formula  system  functional  remark  result
hydroxylated α-cristobalite SiO₂(101) (single silanols, 4.9 OH/nm²)  band of the Si-O stretch of O bonded to Mo and Si (mixed with the Mo-O stretch of O bonded to Mo and Si; one mode per cell) at the reacting site before the step O-MoOCl3* + H2S → O-MoOCl2(SH)* + HCl (earlier: MoOCl4 binds at O-H and loses Cl as HCl), A_cell = 1.6 nm²  PBEsol  not checked against measurements  infrared intensity (per cell, field normal to the surface) 400 km/mol
amorphous InGaZnO4 with 6.9 OH per nm²  band of the Ga-O stretch of O bonded to Ga and Hf (mixed with the Hf-O stretch of O bonded to Ga and Hf; one mode per cell) at the reacting site after the step O-H* + HfCl4 → O-HfCl3* + HCl, 1.2 nm² cell  PBEsol  not checked against measurements; one small patch, and a learned potential made the glass; the product may have lower forms; rough, from few k-points  infrared intensity (per cell, summed over both in-plane directions) 33 km/mol
H-terminated Si(100)-(2×1) (one H per dimer atom)  band of the rock of CH3 bonded to N (the 2nd highest in wavenumber of 3 such; one mode per cell) at the reacting site after the step Si-H* + Mo(NtBu)2(NMe2)2 → Si-Mo(NtBu)2(NMe2)* + HNMe2, A_cell = 1.2 nm²  PBEsol  not checked against measurements; the product may have lower forms; rough, from few k-points  infrared intensity (per cell, summed over both in-plane directions) 2.6 km/mol